crystal  symmetry  case  functional  remark  result
rhombohedral Pd4Al3Si  R3, no. 146  -  SCAN  -  density of states within about 0.2 eV of the Fermi level 0.196 states/eV per atom
orthorhombic HfMo  Cmmm, no. 65  -  PBE  -  density of states within about 0.2 eV of the Fermi level 1.090 states/eV per atom; mean Fermi velocity 5.201 10⁵ m/s
trigonal Al3N2As  P3m1, no. 156  with the lattice vectors of Al3N2P  LDA  -  density of states within about 0.2 eV of the Fermi level 0.166 states/eV per atom
AuCuNiSn  Pmn21  +0.5% uniaxial strain along [001]  LDA  -  density of states within about 0.2 eV of the Fermi level 0.464 states/eV per atom
VMn2Sn  Fm-3m  -  r2SCAN  doubtful  density of states within about 0.2 eV of the Fermi level 0.455 states/eV per atom; mean Fermi velocity 3.040 10⁵ m/s; spin polarisation near the Fermi level 4.86 %; largest spin moment on one atom 3.316 μB
tetragonal EuZn2Ge2  I4/mmm, no. 139  -  PBE  doubtful  density of states within about 0.2 eV of the Fermi level 0.533 states/eV per atom; spin polarisation near the Fermi level 32.50 %
Hg4SnSe4Te  R3m  -  rev-vdW-DF2  doubtful  density of states within about 0.2 eV of the Fermi level 0.294 states/eV per atom
Bi2MnAlO6  R3  -  LAK  -  density of states within about 0.2 eV of the Fermi level 0.299 states/eV per atom; spin polarisation near the Fermi level 100 %; largest spin moment on one atom 3.753 μB
cubic Lu2AgTl  Fm-3m, no. 225  at 4.5 GPa  optB88-vdW  -  density of states within about 0.2 eV of the Fermi level 0.760 states/eV per atom; mean Fermi velocity 2.660 10⁵ m/s
Ga2Se2Te  -  two-dimensional crystal  LDA  -  density of states within about 0.2 eV of the Fermi level 0.276 states/eV per atom
orthorhombic Fe2PtPd  Cmmm, no. 65  at 2 GPa  PBEsol  -  density of states within about 0.2 eV of the Fermi level 0.635 states/eV per atom; mean Fermi velocity 4.435 10⁵ m/s; spin polarisation near the Fermi level -43.52 %; largest spin moment on one atom 2.828 μB
cubic Fe7Ru  Im-3m, no. 229  -  LDA  -  density of states within about 0.2 eV of the Fermi level 1.153 states/eV per atom; spin polarisation near the Fermi level 37.75 %; largest spin moment on one atom 2.181 μB
heazlewoodite-type Ni3Se2  -  -  revTPSS  -  density of states within about 0.2 eV of the Fermi level 0.446 states/eV per atom
cubic BiTe  Fm-3m, no. 225  -  PBE+D3(BJ)  -  density of states within about 0.2 eV of the Fermi level 0.789 states/eV per atom; mean Fermi velocity 12.06 10⁵ m/s; energy relative to the P-3m1 structure 116.1 meV/atom
tetragonal RuPdZnPb  P4mm, no. 99  +1.6% biaxial strain parallel to (001), zero out-of-plane strain  PBEsol  -  density of states within about 0.2 eV of the Fermi level 0.453 states/eV per atom; mean Fermi velocity 4.531 10⁵ m/s; energy relative to the unstrained cell 8.265 meV/atom; mean in-plane stress, positive in tension 4.936 GPa
cubic AuCdSb  F-43m, no. 216  +2.4% [001] uniaxial strain  PBE  -  density of states within about 0.2 eV of the Fermi level 0.307 states/eV per atom; mean Fermi velocity 8.749 10⁵ m/s; energy relative to the unstrained cell 1.224 meV/atom; uniaxial stress, positive in tension 0.756 GPa
hexagonal Mg6LuSc  P-6m2, no. 187  under +3.6% shear between [11-20] and [0001]  r2SCAN  -  density of states within about 0.2 eV of the Fermi level 0.797 states/eV per atom
CoNiAl  Cm  +2% biaxial strain in the (001) plane  LDA  -  density of states within about 0.2 eV of the Fermi level 1.011 states/eV per atom; spin polarisation near the Fermi level -24.89 %; largest spin moment on one atom 0.456 μB
cubic BaPbO3  Pm-3m  -  r2SCAN+rVV10  -  density of states within about 0.2 eV of the Fermi level 0.369 states/eV per atom
trigonal In2GaP2Bi  P3m1, no. 156  -  r2SCAN  -  density of states within about 0.2 eV of the Fermi level 0.023 states/eV per atom
L10 NiZn  -  -3% [100] uniaxial strain  PBEsol  -  density of states within about 0.2 eV of the Fermi level 0.326 states/eV per atom; energy relative to the unstrained cell 4.967 meV/atom; uniaxial stress, positive in tension -4.784 GPa
ZrHf3Si4  Pmm2  -  PBEsol  doubtful  density of states within about 0.2 eV of the Fermi level 0.468 states/eV per atom
hexagonal TiF  P63/mmc, no. 194  at 10 GPa  LDA  -  density of states within about 0.2 eV of the Fermi level 1.008 states/eV per atom
rhombohedral LaCo2Si  R-3m, no. 166  with the lattice vectors of LaPt2Si  PBE  -  density of states within about 0.2 eV of the Fermi level 1.617 states/eV per atom; mean Fermi velocity 1.951 10⁵ m/s; spin polarisation near the Fermi level -46.27 %; largest spin moment on one atom 0.976 μB
Ti2ZrMoC4  C2/m  +1.5% biaxial strain in the (001) plane  PBE  -  density of states within about 0.2 eV of the Fermi level 0.351 states/eV per atom
orthorhombic RuVO4  Cmmm, no. 65  ε_biax = -1% in the (001) plane  PBEsol  -  density of states within about 0.2 eV of the Fermi level 0.601 states/eV per atom; energy relative to the unstrained cell 3.080 meV/atom; mean in-plane stress, positive in tension -4.430 GPa
cubic VCo3N  Pm-3m, no. 221  ε_biax = +0.5% in the (001) plane  PBEsol  -  density of states within about 0.2 eV of the Fermi level 1.145 states/eV per atom; spin polarisation near the Fermi level 36.30 %; largest spin moment on one atom 1.283 μB
monoclinic ordered TiW0.5Mo0.5Si2  Pm, no. 6  ε_biax = +3% in the (001) plane  LDA  -  density of states within about 0.2 eV of the Fermi level 0.434 states/eV per atom; energy relative to the unstrained cell 25.46 meV/atom; mean in-plane stress, positive in tension 9.490 GPa
rhombohedral HfNbCN  R3m, no. 160  -0.5% [0001] uniaxial strain  WC  -  density of states within about 0.2 eV of the Fermi level 0.337 states/eV per atom; mean Fermi velocity 6.586 10⁵ m/s
LaPdCu4  R3m  -  PBE  -  density of states within about 0.2 eV of the Fermi level 0.509 states/eV per atom
trigonal CoNiCu2  P3m1, no. 156  ε_biax = -3% in the (0001) plane  LDA  -  density of states within about 0.2 eV of the Fermi level 0.883 states/eV per atom; mean Fermi velocity 3.292 10⁵ m/s; spin polarisation near the Fermi level -62.47 %; largest spin moment on one atom 1.651 μB
SnPbGe2  Pmm2  +4.5% shear strain between [010] and [100]  PBE  -  density of states within about 0.2 eV of the Fermi level 0.191 states/eV per atom; mean Fermi velocity 5.644 10⁵ m/s